Simulation summary

Within WC, a Zr<sub>2</sub>N(101) slab [#141] (film 8.1 angstroms in thickness) is found to have a workfunction of 3.03 eV. Within PBEsol, a (100) film of Pt4In (about 9 Å thick ({310} on the underlying cubic axes), with Ir for the outermost Pt) is found to have a workfunction of 4.99 eV. Within LDA, a Ni<sub>3</sub>InAl<sub>2</sub>(101) slab [#123] (film 11.1 angstroms in thickness) is found to have a workfunction of 4.35 eV. Within PBEsol, a Ti<sub>2</sub>Mo<sub>2</sub>N<sub>3</sub>(100) slab [#139] (film 6.3 angstroms in thickness) is found to have a workfunction of 3.47 eV. Within HSE12, a sheet of ZrVS2Se2 [P2/m] (1 layer) (remark: doubtful: this k-mesh is coarse for a metal) is found to have a workfunction of 6.55 eV. A thin (110)-oriented layer of Y<sub>2</sub>NiZn (approximately 10 Å thick, with Sc on the outermost Y sites) was studied in HSE12, where its workfunction equals 3.46 eV. Within HISS, a SrAg<sub>3</sub>Ga(100) slab [#107] (film 9.4 angstroms in thickness) is found to have a workfunction of 3.61 eV. Within HSE06, the (11-20) surface of MgLa3Al2 [P-3m1] (8.0 Å film) is found to have a workfunction of 3.26 eV.